DFT results

formula; method; remark; base-10 logarithm of the per-molecule reaction rate in s⁻¹ at 200 °C and p(co-reactant) = 100 Pa; base-10 logarithm of the per-molecule reaction rate in s⁻¹ at 300 °C and p(co-reactant) = 100 Pa; base-10 logarithm of the per-molecule reaction rate in s⁻¹ at 400 °C and p(co-reactant) = 100 Pa
the gas-phase reaction RuCpEt(CO)2 + H2O → RuCp(OH)(CO)2 + C2H6; transition-state theory on CCSD(T)//PBE0-D3(BJ); "not checked against measurements; the barrier from the reactants' complex may be much higher"; -22.3; -18.0; -14.9